Task: estimate the B2GP-PLYP-D3(BJ)//ωB97X-D3(BJ) result for the dipolar dissociation (DD) channel e⁻ + SiHBrI$_2$ → H⁻ + [SiBrI$_2$]⁺ + e⁻ (gas phase) (remark: not checked against measurements).
Answer: 0 K thermochemical limit for the reaction 10.25 eV

Q: What does DFT-r2SCAN give for boron-doped wurtzite AlN (16.7% of cation sites) ((0001) film at +2% biaxial strain, one quasi-random Al40B8N48 cell, single domain) (remark: not checked against measurements)?
A: The e33 is 1.78 C m⁻², the e31 is -0.26 C m⁻², the e15 is 0.46 C m⁻² and the thin-film piezoelectric stress constant e31,f (clamped) is -0.83 C m⁻².

Task: estimate the r2SCAN+rVV10 result for MoCl5 adsorbed on a-TiO$_2$ with a surface OH coverage of 4.1 per nm² (1.46 nm² cell) (remark: not checked against measurements; includes a surface proton's move; one patch of a glass that a learned potential made).
Answer: molecular adsorption energy (negative if bound) -1.52 eV

Task: estimate the scalar-relativistic CCSD(T) result for an isolated pair of neutral Si and Ag atoms (lowest electronic state found, head-on collision, by centre-of-mass energy) (remark: not checked against measurements; less sure, as one determinant describes the pair poorly).
Answer: internuclear separation at closest approach for E = 300 eV 0.779 Å

Q: What does detailed balance with unit sticking on r2SCAN+rVV10//rev-vdW-DF2 give for adsorbed cyclopentadiene (C5H6) on Ir(111) (remark: the same calculation in rev-vdW-DF2 missed its lab check on binding energies)?
A: The common logarithm of the desorption rate coefficient k$_{des}$ in s⁻¹ at 200 °C is -11.3, the common logarithm of the desorption rate coefficient k$_{des}$ in s⁻¹ at 300 °C is -6.1 and the common logarithm of the desorption rate coefficient k$_{des}$ in s⁻¹ at 400 °C is -2.4.

Task: estimate the DFT-HSE06 result for Al on In's site in bixbyite In2O3 (Ia-3) (on the In site with 6 O neighbours at a mean 2.18 Å, net spin 1 μB at charge +1 and 0 μB at charge 0, in a metastable form at charge +1) (remark: such barriers missed their lab check, and real ones can be far lower).
Answer: ΔE$_b$ for electron capture, q = +1 (classical, from potential energy curves along the configuration coordinate) 0.20 eV

Task: estimate the r2SCAN+rVV10 result for Al-doped orthorhombic Pbcn HfO$_2$ with 6.25% of cation sites doped and charge-compensating O vacancies on 1.56% of O sites (stress-free, one quasi-random Hf30Al2O63 cell).
Answer: effective coordination number of Al 5.4, average length of bonds to Al 1.908 Å, effective coordination number of Hf 5.8, average length of bonds to Hf 2.076 Å, effective coordination number of O 2.9 and average length of bonds to O 2.064 Å

Task: estimate the PBEsol ΔSCF on r2SCAN geometries result for a La-for-Al substitution (LaAl) in sapphire (aluminium oxide) (charge 0, atom: O with 3 Al at 1.83 to 1.94 Å and 1 La at 2.48 Å, 2.5 Å from the defect) (remark: such values missed their lab check).
Answer: binding-energy shift of the O 1s photoemission peak from its position in the defect-free material -0.56 eV

Task: estimate the LAK on r2SCAN geometries result for an In atom (neighbours O at 2.09, 2.10, 2.11, 2.18 and 2.24 Å; nearest metal Ga at 3.19 Å; 4.28 Å from the defect) at an O vacancy (charge +1; the missing O was bonded to 1 In and 3 Ga; nearest metals Ga at 1.9 Å, Ga at 2.2 Å, Ga at 2.3 Å, In at 2.5 Å and Ga at 3.4 Å) in amorphous InGaO_x (In/Ga = 1/5) (remark: a learned potential made the glass; this form is never the stable one in HSE06).
Answer: integrated s spin density within the atom's PAW sphere 0.003 electrons, p spin population ρ$_p$ inside the atom's PAW sphere 0.002 electrons and net spin of d character in the atom's projector augmented-wave sphere 0.000 electrons

Task: estimate the r2SCAN+rVV10 result for MoO2Cl2 adsorbed on a full inhibitor layer of (dimethylamino)trimethylsilane (bound by SiMe3(NMe2) → SiC5H14N* + ½ H2; 2.0 per nm²), less one molecule per cell, on clean Mo(110) (1.54 nm² cell).
Answer: closest O···Mo contact, O of the molecule to Mo of the surface 2.10 Å, shortest Mo–Mo distance between the molecule and the surface 2.47 Å, z-position of the precursor Mo relative to the top heavy atom of the undisturbed layer -2.9 Å and net Bader charge on the adsorbed molecule -2.63 e

Task: estimate the ωB97X-D3(BJ) result for gaseous Ir(C2H4)(CO)⁺ (singlet, cation of: carbonyl(ethylene)iridium).
Answer: shortest centre–ligand Ir–C bond distance 1.806 Å, longest Ir–C distance from the central atom to a ligand 2.076 Å and C-Ir-C2H4 angle 93 degrees

Task: estimate the DFT-HSE06 result for V_O near the Si$_4$O$_5$N$_2$/Si(001) interface (4.3 Å into the amorphous Si4O5N2 from interface 1, at a site bonded to 2 Si) (remark: one site in one model; one charge is only metastable; this method missed its lab check; includes rebonding).
Answer: mass-weighted structural difference between the equilibrium geometries in charge states +2 and 0 11.2 amu^½ Å

Q: What does DFT-HSE06 give for a vanadium-for-Hf substitution in monoclinic hafnium dioxide (in its lowest form at each charge) (remark: the supercell may bias an open shell's anisotropy; not checked against measurements)?
A: The biaxial strain coefficient of the formation energy, (001) plane, tensile strain positive, charge state q = 0 is 134 meV/% and the strain coefficient of the formation energy for uniaxial stress along [100], tension positive, charge state q = 0 is 41 meV/%.

Task: estimate the CCSD(T)//ωB97X-D3(BJ) result for the gas-phase dissociative ionization e⁻ + MoO2(NMe2) → MoO2 + NMe2⁺ + 2 e⁻ (remark: not checked against measurements; some of this molecule's thresholds have a large triples correction; a ground state's spin is unsure; the ion is taken intact, though it has a lower isomer).
Answer: 0 K thermochemical limit for the reaction 12.97 eV

Q: What does PBE0-D3(BJ) give for gaseous Cu(hfac)2(NMe3) (hfac: hexafluoroacetylacetonato)?
A: The total dipole moment is 5.27 D, the energy of the highest occupied molecular orbital is -7.46 eV, the calculated HOMO-LUMO energy gap is 4.52 eV, the zero-point vibrational energy is 680.1 kJ/mol, the standard-state entropy at 298 K is 841 J/(mol K) and the harmonic wavenumber of the strongest infrared band is 1241 cm^-1.

Task: estimate the r2SCAN+rVV10 result for the etch step Cl2(g) → 2 Cl (each on 3 Ru) (Cl2 breaking its Cl-Cl bond) on bare Ru(0001) (1.01 nm² cell) (remark: not checked against measurements; no saddle was found).
Answer: barrier height measured from the initial state of the reaction path 0.00 eV

Task: estimate the rev-vdW-DF2//r2SCAN+rVV10 result for the reaction PH2* → PH* + H* (decomposition of an adsorbed fragment; the group's H moves to a surface Si atom that is two bonds from its site, and its P atom bonds to a surface Ge atom that is two bonds from its site) at the two atoms of one dimer (Si-PH2 and Si-H) on otherwise adsorbate-free Si$_{0.5}$Ge$_{0.5}$(001) 2×1 surface, epitaxially strained to Si (−2.0%) (2.36 nm² cell) (remark: not checked against measurements; a state with two lone dangling bonds may have a lower, spin-polarized form; one random arrangement of the alloy; the reference surface relaxed to a lower form).
Answer: Δ$_r$E 0.45 eV

Task: estimate the r2SCAN+rVV10 result for the reaction B-O + HF → B-F + H-O of one molecule with one B-O bond in borophosphosilicate glass with a 3:2:14 molar ratio of boron to phosphorus to silicon (model composition Si$_{28}$B$_6$P$_4$O$_{75}$) (at one 1.36 Å bond picked as typical, with the attacked B bonded to 3 O, and the leaving O to 1 B and 1 Si at an angle of 127° to the bond, in the product) (remark: the glass is a bond-switching model; the attacked bond doesn't fully break).
Answer: separation between the B under attack and the departing O 1.70 Å, distance from the molecule-derived F to the attacked B site 1.38 Å, d(F_molecule–H_transferred) 2.97 Å and internuclear distance r from the migrating H to the leaving-group O 0.99 Å

Task: estimate the DFT-HSE06 result for pseudomorphic In$_{0.5}$Ga$_{0.5}$P on GaAs(001) (interface 1) (remark: the alloy is an ordered stand-in; not checked against measurements).
Answer: conduction band offset (CBM of In0.5Ga0.5P less that of GaAs) 0.16 eV

Q: What does rev-vdW-DF2 on r2SCAN+rVV10 geometries give for one triplet O2 molecule in hydrogenated amorphous SiCN with 21 atomic percent hydrogen (simulated as Si$_{46}$N$_{32}$C$_{26}$H$_{28}$) (at one cell's lowest site, centred 2.15 Å from the nearest atom of the undisturbed glass, closest contact O to H 2.10 Å) (remark: not checked against measurements; the glass is a bond-switching model; the search can miss sites where the gas takes an electron or reacts; for the intact gas, which may also react with the glass)?
A: The energy of solution from the gas phase (negative if energetically favourable) is -0.04 eV.

Q: What does PBEsol + non-self-consistent spin-orbit coupling on rescaled r2SCAN geometries give for cubic IrAl (No. 221) (remark: not checked against measurements)?
A: The ballistic conductance per cross-sectional area of the bulk crystal for [110] transport at 300 K is 0.307 ×10¹⁵ S/m².

Task: estimate the RPBE//r2SCAN+rVV10 result for the reaction HBr(g) → Br(surface) + 1/2 H2(g) on copper (111) surface, bare before adsorption, with 4.6 × 10¹⁴ Br atoms/cm² adsorbed (0.66 nm² cell) (remark: r2SCAN+rVV10 missed its lab check).
Answer: average reaction energy from zero to this coverage -0.87 eV

Task: estimate the ωB97M-V//ωB97X-D3(BJ) result for the gas-phase dissociative ionization e⁻ + AlMe(NMe2)2 → AlMe(NMe2)⁺ + NMe2 + 2 e⁻ (remark: not checked against measurements).
Answer: 0 K thermochemical limit for the reaction 10.12 eV

Q: What does r2SCAN + harmonic transition-state theory give for an Al dangling bond (backed by three N) near the interface of Si3N4 on the polar faces of Al0.25Ga0.75N (0.7 Å into the Al0.25Ga0.75N from interface 1, the metal face, (0001), of Al0.25Ga0.75N against Si3N4, total charge +1, reaction: Al-H + H on an anion → bare Al + H2) (remark: one path at one site in one model; only H's modes are counted; no tunnelling; not checked against measurements)?
A: The H/D KIE for the forward step at 125 °C is 2.1, the H/D KIE for the forward step at 400 °C is 1.5, the deuterium kinetic isotope effect (k$_H$/k$_D$) for the backward reaction at 125 °C is 1.4 and the deuterium kinetic isotope effect (k$_H$/k$_D$) for the backward reaction at 400 °C is 1.4.

Q: What does LAK on r2SCAN geometries give for an In atom (bonded to 5 O; 3.87 Å from the defect) at interstitial H (charge -1; as H on metal; nearest metals Zn at 1.5 Å, Ga at 2.1 Å, In at 2.6 Å, In at 3.2 Å and Ga at 3.5 Å) in a-In–Ga–Zn–O with cation ratio In:Ga:Zn = 2:1:1 (remark: such values missed their lab check, which had only other elements; a learned potential made the glass; usually not the lowest form at this charge)?
A: The ¹¹⁵In quadrupole coupling C_Q (eQV_zz/h) is -173 MHz.

Q: What does LDA on r2SCAN+rVV10 geometries give for a free-standing fluorite (Fm-3m) CeO$_2$(110) slab with 8 cation layers (with 2 × (O replaced by 2 F) on each face per 42 Å² cell) (remark: not checked against measurements)?
A: The surface energy per unit area (mean of both faces, relative to the crystal and free HF and H2O at 0 K) is -0.18 J/m², the energy relative to the bulk cubic (fluorite, Fm-3m) phase and free HF and H2O at 0 K is -58.9 meV per cation, the reaction energy relative to the bare film per O replaced by 2 F, consuming HF and releasing H$_2$O (negative if favorable) is -1.979 eV and the absolute difference in E$_{vac}$ between the top and bottom surfaces is 0.00 eV.

Task: estimate the LAK on r2SCAN geometries result for an O atom (bonded to 4 In at 2.14 to 2.21 Å) in amorphous In-Ga-Zn oxide (In:Ga:Zn = 4:1:1) (defect-free, quenched sample 2) (remark: such values missed their lab check; a learned potential made the glass).
Answer: ¹⁷O NMR quadrupolar coupling parameter C_Q 0.83 MHz

Task: estimate the PBE0-D3(BJ) result for gaseous CrBr4.
Answer: total dipole moment 0.00 D, energy of the highest occupied molecular orbital -8.38 eV, calculated HOMO-LUMO energy gap 3.75 eV, zero-point vibrational energy 10.7 kJ/mol, standard-state entropy at 298 K 397 J/(mol K) and harmonic wavenumber of the strongest infrared band 383 cm^-1

Q: What does r2SCAN+rVV10 give for the etch step (*O)SiF3 + HCl(g) → *OH + SiClF3(g) (HCl breaking the last Si-O back bond; once the site has reacted with 1 HF) on amorphous SiO2 with 4.1 F per nm² (at the Si that starts bonded to F at 1.56, F at 1.57, F at 1.57 and O at 1.61 Å, whose 1.61 Å bond breaks, 1.45 nm² cell) (remark: one patch of a glass that a learned potential made; one site of one small amorphous model; the surface is metastable, as it has a lower form)?
A: The Δμ$_⊥$ per cell (initial surface → TS, outward positive) is -0.13 e Å and the post-reaction outward dipole of the simulation cell minus that of the pre-reaction surface (any gas-phase product excluded) is -0.12 e Å.

Task: estimate the DFT-PBEsol result for CsCl-type RhIn (r2SCAN structure) (remark: the lattice has imaginary phonons at 295 K in one or more functionals).
Answer: ρ₀λ product (constant mean free path approximation) 13.0 ×10⁻¹⁶ Ω m²

Task: estimate the ωB97M-V/SMD//B3LYP-D4 with no outer waters result for [Ta(C$_5$HF$_6$O$_2$)(OH)$_4$]⁰(aq) (distorted octahedral, singlet, ligand bound by 2 carbonyl O; ligand, in any protonation state: hexafluoroacetylacetonate).
Answer: Wiberg bond order from Ta to the ligand's carbonyl O 0.35, Ta–OH Wiberg bond index (min) 0.92 and highest Wiberg bond index (WBI) between Ta and a hydroxide ligand 0.94

Task: estimate the r2SCAN+rVV10 result for the reaction BH3(g) → BH2* + H* (dissociative adsorption) at the two atoms of one dimer (bare Si and bare Si) on clean Si(001) 2×1 (2.36 nm² cell).
Answer: transition-state interatomic distance of the B–Si bond made in the reaction 1.97 Å, transition-state interatomic distance of the H–Si bond made in the reaction 1.52 Å, TS bond length of the B–H bond that is cleaved 1.92 Å and lower bound on the imaginary frequency of the transition state 283 cm^-1